First-principles data

compound  case  theory  remark  result
amorphous indium gallium oxide with an atomic In:Ga ratio of 1:5  O atom (bonded to 1 In and 2 Ga; 3.52 Å from the defect) at an O vacancy holding one H (charge +1; as H on metal; the missing O was bonded to 1 In and 2 Ga; nearest metals Ga at 1.7 Å, In at 2.1 Å, Ga at 2.3 Å, Ga at 3.2 Å and Ga at 3.4 Å)  DFT-r2SCAN  such values missed their lab check; a learned potential made the glass  C_Q(¹⁷O) 5.61 MHz; asymmetry parameter η of the electric field gradient tensor 0.53
amorphous gallium zinc oxide with an atomic Ga:Zn ratio of 5:1  O atom (neighbours Ga at 1.77 Å (which has 4 O), Ga at 1.78 Å (4 O); 2.84 Å from the defect) at an O vacancy (charge +2; the missing O was bonded to 3 Ga; nearest metals Ga at 2.2 Å, Ga at 2.4 Å, Ga at 2.5 Å, Ga at 2.5 Å and Ga at 2.8 Å)  DFT-r2SCAN  such values missed their lab check; a learned potential made the glass; includes a lasting rearrangement of the glass; the sign means little, as η is near 1  C_Q(¹⁷O) 4.64 MHz; asymmetry parameter η of the electric field gradient tensor 0.97
amorphous indium zinc oxide with an atomic In:Zn ratio of 2:1  O atom (bonded to 2 In and 2 Zn at 2.01 to 2.20 Å), defect-free, quenched sample 5  LAK on r2SCAN geometries  such values missed their lab check; a learned potential made the glass  C_Q(¹⁷O) 1.00 MHz
amorphous indium gallium oxide with an atomic In:Ga ratio of 1:1  O atom (of a hydroxyl; neighbours Ga at 2.06 Å (which has 5 O), In at 2.24 Å (4 O), In at 2.30 Å (5 O); H at 0.977 Å; 0.98 Å from the defect) at interstitial H (charge -1; as a hydroxyl; nearest metals Ga at 2.6 Å, In at 2.7 Å, In at 2.9 Å, In at 2.9 Å and Ga at 2.9 Å)  DFT-r2SCAN  such values missed their lab check; a learned potential made the glass; metals trap two of the electrons, and in HSE06 such forms are almost never as stable as charge +1  C_Q(¹⁷O) -6.24 MHz; asymmetry parameter η of the electric field gradient tensor 0.18
amorphous indium gallium oxide with an atomic In:Ga ratio of 3:1  O atom (bonded to 2 In and 1 Ga at 1.90 to 2.19 Å), defect-free, quenched sample 6  LAK on r2SCAN geometries  such values missed their lab check; a learned potential made the glass  C_Q(¹⁷O) 4.56 MHz
amorphous phase of In-Ga-Zn-O with 1:3:2 cation stoichiometry  O atom (bonded to 2 Ga and 1 Zn; 3.23 Å from the defect) at an O vacancy with one H 3.6 Å away (charge -1; as H on metal; the missing O was bonded to 1 Ga and 3 Zn; the metals nearest to the vacant site are Zn at 1.2 Å, Ga at 1.6 Å, Zn at 2.4 Å, Ga at 3.0 Å and Ga at 3.5 Å)  LAK on r2SCAN geometries  such values missed their lab check; a learned potential made the glass; metals trap two of the electrons, and in HSE06 such forms are almost never as stable as charge +1; the sign means little, as η is near 1  C_Q(¹⁷O) -5.12 MHz
amorphous gallium zinc oxide with an atomic Ga:Zn ratio of 1:1  O atom (bonded to 2 Ga and 1 Zn; 3.15 Å from the defect) at an O vacancy (charge +2; the missing O was bonded to 3 Ga; nearest metals Ga at 1.8 Å, Ga at 1.8 Å, Ga at 2.3 Å, Zn at 3.3 Å and Zn at 3.4 Å)  DFT-r2SCAN  such values missed their lab check; a learned potential made the glass; includes a lasting rearrangement of the glass; the sign means little, as η is near 1  C_Q(¹⁷O) 5.39 MHz; asymmetry parameter η of the electric field gradient tensor 0.94
amorphous phase of In-Ga-Zn-O with 1:4:1 cation stoichiometry  O atom (bonded to 3 Ga and 1 Zn; to 3 Ga without the defect; 3.30 Å from the defect) at interstitial H (charge +1; as a hydroxyl; nearest metals Ga at 2.4 Å, Zn at 2.5 Å, Ga at 3.1 Å, Ga at 3.2 Å and Ga at 3.3 Å)  DFT-r2SCAN  such values missed their lab check; a learned potential made the glass; includes a lasting rearrangement of the glass  C_Q(¹⁷O) 3.78 MHz; asymmetry parameter η of the electric field gradient tensor 0.72
amorphous phase of In-Ga-Zn-O with 3:2:1 cation stoichiometry  O atom (of a hydroxyl; neighbours Ga at 1.96 Å (which has 5 O), In at 2.21 Å (5 O), In at 2.46 Å (6 O); H at 0.974 Å; 0.97 Å from the defect) at an O vacancy holding two H (charge +2; as one H on metal and a hydroxyl; the missing O was bonded to 2 In and 2 Ga; nearest metals Ga at 1.7 Å, In at 2.3 Å, In at 2.4 Å, Ga at 2.6 Å and In at 3.5 Å)  DFT-r2SCAN  such values missed their lab check; a learned potential made the glass; the sign means little, as η is near 1  C_Q(¹⁷O) -5.93 MHz; asymmetry parameter η of the electric field gradient tensor 0.88
amorphous In-Ga-Zn oxide (In:Ga:Zn = 2:1:3)  O atom (bonded to 3 In and 1 Zn; 3.32 Å from the defect) at an O vacancy (charge 0; the missing O was bonded to 2 In and 1 Zn; nearest metals In at 1.7 Å, In at 2.2 Å, Zn at 2.4 Å, In at 3.0 Å and In at 3.1 Å)  DFT-r2SCAN  such values missed their lab check; a learned potential made the glass  C_Q(¹⁷O) -3.08 MHz; asymmetry parameter η of the electric field gradient tensor 0.73
amorphous InGaZnO4  O atom (bonded to 1 In, 1 Ga and 1 Zn; 3.21 Å from the defect) at an O vacancy with one H 3.4 Å away (charge -1; as H on metal; the missing O was bonded to 3 In and 1 Ga; the metals nearest to the vacant site are Ga at 1.5 Å, Zn at 1.9 Å, Ga at 2.2 Å, Zn at 3.2 Å and Ga at 3.3 Å)  DFT-r2SCAN  such values missed their lab check; a learned potential made the glass; metals trap two of the electrons, and in HSE06 such forms are almost never as stable as charge +1; the sign means little, as η is near 1  C_Q(¹⁷O) -5.37 MHz; asymmetry parameter η of the electric field gradient tensor 0.95
amorphous Ga-Zn oxide (Ga:Zn = 1:5)  O atom (bonded to 1 Ga and 3 Zn; 3.39 Å from the defect) at interstitial H (charge -1; as a hydroxyl; nearest metals Zn at 2.5 Å, Zn at 2.5 Å, Zn at 3.3 Å, Zn at 3.4 Å and Zn at 3.6 Å)  LAK on r2SCAN geometries  such values missed their lab check; a learned potential made the glass; it may ionize in a larger cell; metals trap two of the electrons, and in HSE06 such forms are almost never as stable as charge +1  C_Q(¹⁷O) 3.82 MHz
amorphous gallium zinc oxide with an atomic Ga:Zn ratio of 2:1  O atom (bonded to 3 Ga; 3.63 Å from the defect) at interstitial H (charge +1; as a hydroxyl; nearest metals Ga at 2.4 Å, Ga at 2.5 Å, Zn at 2.5 Å, Ga at 2.6 Å and Ga at 3.4 Å)  LAK on r2SCAN geometries  such values missed their lab check; a learned potential made the glass; includes a lasting rearrangement of the glass  C_Q(¹⁷O) 5.38 MHz
amorphous phase of In-Ga-Zn-O with 3:1:1 cation stoichiometry  O atom (bonded to 3 In and 1 Zn; 2.99 Å from the defect) at an O vacancy (charge +2; the missing O was bonded to 1 In and 2 Ga; nearest metals Ga at 2.1 Å, Ga at 2.2 Å, In at 2.8 Å, In at 3.4 Å and In at 3.5 Å)  LAK on r2SCAN geometries  such values missed their lab check; a learned potential made the glass  C_Q(¹⁷O) 3.48 MHz
amorphous gallium zinc oxide with an atomic Ga:Zn ratio of 1:2  O atom (bonded to 1 Ga and 2 Zn at 1.82 to 2.00 Å), defect-free, quenched sample 7  r2SCAN with semicore states  such values missed their lab check; a learned potential made the glass  C_Q(¹⁷O) 2.39 MHz
amorphous phase of In-Ga-Zn-O with 1:1:2 cation stoichiometry  O atom (bonded to 1 In, 1 Ga and 1 Zn; 3.61 Å from the defect) at an O vacancy (charge 0; the missing O was bonded to 2 Ga and 1 Zn; nearest metals Zn at 1.5 Å, Ga at 1.8 Å, Ga at 2.1 Å, Zn at 3.1 Å and Zn at 3.3 Å)  DFT-r2SCAN  such values missed their lab check; a learned potential made the glass; includes a lasting rearrangement of the glass  C_Q(¹⁷O) -3.77 MHz; asymmetry parameter η of the electric field gradient tensor 0.87
amorphous In-Ga-Zn oxide (In:Ga:Zn = 1:2:1)  O atom (bonded to 1 In, 1 Ga and 1 Zn at 1.85 to 2.11 Å), defect-free, quenched sample 6  LAK on r2SCAN geometries  such values missed their lab check; a learned potential made the glass  C_Q(¹⁷O) 4.93 MHz
amorphous indium zinc oxide with an atomic In:Zn ratio of 1:5  O atom (bonded to 4 Zn; 3.11 Å from the defect) at interstitial H (charge -1; as a hydroxyl; nearest metals Zn at 2.5 Å, Zn at 2.5 Å, Zn at 2.6 Å, Zn at 2.7 Å and In at 2.9 Å)  LAK on r2SCAN geometries  such values missed their lab check; a learned potential made the glass; it may ionize in a larger cell; metals trap two of the electrons, and in HSE06 such forms are almost never as stable as charge +1; includes a lasting rearrangement of the glass  C_Q(¹⁷O) 2.67 MHz
amorphous indium gallium oxide with an atomic In:Ga ratio of 1:2  O atom (bonded to 2 In and 1 Ga; 3.13 Å from the defect) at an O vacancy holding two H (charge +2; as one H on metal and a hydroxyl; the missing O was bonded to 3 Ga; nearest metals Ga at 2.0 Å, Ga at 2.1 Å, Ga at 2.3 Å, Ga at 2.8 Å and Ga at 3.1 Å)  LAK on r2SCAN geometries  such values missed their lab check; a learned potential made the glass  C_Q(¹⁷O) 5.05 MHz
amorphous indium gallium oxide with an atomic In:Ga ratio of 2:1  O atom (bonded to 2 In and 1 Ga; to 3 In without the defect; 2.90 Å from the defect) at interstitial H (charge -1; as a hydroxyl; nearest metals Ga at 2.4 Å, In at 2.5 Å, In at 2.6 Å, In at 2.6 Å and In at 2.9 Å)  DFT-r2SCAN  such values missed their lab check; a learned potential made the glass; it may ionize in a larger cell; metals trap two of the electrons, and in HSE06 such forms are almost never as stable as charge +1  C_Q(¹⁷O) 5.30 MHz; asymmetry parameter η of the electric field gradient tensor 0.36
amorphous phase of In-Ga-Zn-O with 1:1:4 cation stoichiometry  O atom (bonded to 1 In, 2 Ga and 1 Zn at 1.89 to 2.31 Å), defect-free, quenched sample 5  r2SCAN with semicore states  such values missed their lab check; a learned potential made the glass; the sign means little, as η is near 1  C_Q(¹⁷O) 1.57 MHz
amorphous phase of In-Ga-Zn-O with 4:1:1 cation stoichiometry  O atom (of a hydroxyl; neighbours In at 2.11 Å (which has 6 O), In at 2.29 Å (6 O), In at 2.38 Å (6 O); H at 0.980 Å; 0.98 Å from the defect) at interstitial H (charge +1; as a hydroxyl; nearest metals In at 2.4 Å, In at 2.6 Å, In at 2.7 Å, Ga at 2.8 Å and Ga at 2.8 Å)  DFT-r2SCAN  such values missed their lab check; a learned potential made the glass; includes a lasting rearrangement of the glass  C_Q(¹⁷O) -5.21 MHz; asymmetry parameter η of the electric field gradient tensor 0.53
amorphous In-Ga-Zn oxide (In:Ga:Zn = 2:3:1)  O atom (bonded to 1 In and 2 Ga; 3.53 Å from the defect) at interstitial H (charge +1; as a hydroxyl; nearest metals Ga at 2.4 Å, Ga at 2.7 Å, Ga at 2.7 Å, Ga at 3.4 Å and In at 3.5 Å)  HSE06 on r2SCAN geometries  such values missed their lab check; a learned potential made the glass  C_Q(¹⁷O) 5.36 MHz
amorphous indium zinc oxide with an atomic In:Zn ratio of 1:2  O atom (bonded to 2 In and 2 Zn; 3.70 Å from the defect) at an O vacancy with one H 4.2 Å away (charge -1; as H on metal; the missing O was bonded to 2 In and 2 Zn; the metals nearest to the vacant site are In at 1.6 Å, Zn at 2.0 Å, Zn at 2.5 Å, In at 3.1 Å and Zn at 3.3 Å)  HSE06 on r2SCAN geometries  such values missed their lab check; a learned potential made the glass; it may ionize in a larger cell; metals trap two of the electrons, and in HSE06 such forms are almost never as stable as charge +1  C_Q(¹⁷O) 2.21 MHz